DFT results

When Cl-covered Ag(111) at a coverage of 20.8 Cl atoms/nm², starting from the clean surface (0.86 nm² cell) is calculated with r2SCAN+rVV10 (remark: a rebuilt layer, which a real surface needn't reach; from a provisional projection), the ⟨ICOHP⟩ of intact Ag–Ag back bonds prior to surface modification (lifted surface Ag bearing 3 added Cl) is -0.64 eV and the avg. ICOHP, intact back bonds to Ag (modified surface, lifted surface Ag bonded to 3 added Cl) is -0.60 eV.